Calculated properties

* Fe3CoNi2(010) (No. 12), d_slab = 7.2 Å: DFT-PBE surface energy 2.35 J/m2
* InGaSSe (No. 156), two-dimensional crystal, 2-layer: HSE06@PBE calculated band gap 1.91 eV
* NaSi2(001) (No. 213), d_slab = 4.8 Å: DFT-PBEsol work function 3.55 eV
* Cd2MgZn3O6 (No. 8): DFT-PBE volume 13.8 Å³/atom
* rock-salt ThN (Fm-3m), (001) surface, 7.7 Å film: DFT-r2SCAN density of states within about 0.2 eV of the Fermi level 0.347 states/eV per atom
* orthorhombic PdGe(010), d_slab = 5.3 Å: r²SCAN+rVV10 (remark: doubtful: it includes the strain energy of another functional's geometry) surface energy 1.39 J/m2
* Ga2Al2P3As (No. 25), neutral Al on the P site (site 1 of 2), supercell size: 32 atoms: PBEsol+D3 (remark: doubtful) net spin moment of the cell 0.233 μB, largest spin moment on one atom 0.070 μB
* RhCuAl4 (No. 97), Mn replacing Cu, 1 in every 4 substituted: DFT-PBE density of states within about 0.4 eV of the Fermi level 0.436 states/eV per atom, spin polarisation near the Fermi level -2.61 %, largest spin moment on one atom 1.752 μB
* W2MoTe2SSe3, two-dimensional crystal: Stillinger-Weber (force field) energy of mixing from W2MoS3Se3 and W2MoTe3Se3 as such sheets 28.70 meV/atom
* Ga3P2As(010) (No. 44), d_slab = 5.8 Å: HSE06@PBE calculated smallest direct gap 1.604 eV
* GaAl3N4 (No. 6): DFT-PBE lattice constant a 5.082 Å, lattice constant b 3.150 Å, lattice constant c 5.454 Å
* Re2Cr (P-3m1), (0001) surface, 13.1 Å film: DFT-PBE (remark: doubtful) surface energy 2.24 J/m2
* Cs2SnBr2I4 (No. 139): DFT-PBE formation energy -1.15 eV/atom
* MnPdTe2 (No. 164): DFT (LDA) net magnetic moment 0.84 μB/atom
* WMo3S8 (No. 187), neutral Li interstitial, pure-element reservoirs, 48-atom supercell: PET-OMat-S (machine-learned potential) (remark: doubtful: it includes the strain energy of another functional's geometry) formation energy -1.12 eV
* In3AlTe4 (Cmcm): DFT-r2SCAN volume 33.2 Å³/atom